DFT results

The band of the symmetric Si-C stretch of CH3 bonded to Si (mixed with the symmetric Si-O stretch of O bonded to two Si; motion of the slab's own bonds; one mode per cell) at the reacting site after the step O-H* + SiMe3(NC4H8) → O-SiMe2(NC4H8)* + CH4 on α-cristobalite SiO2(101) with 4.9 single silanols per nm² (1.6 nm² cell) was studied in r2SCAN+rVV10 (remark: such values missed their lab check in r2SCAN+rVV10; the product may have lower forms; less sure, as it couples to atoms that were held), where its harmonic frequency ω equals 639 cm⁻¹.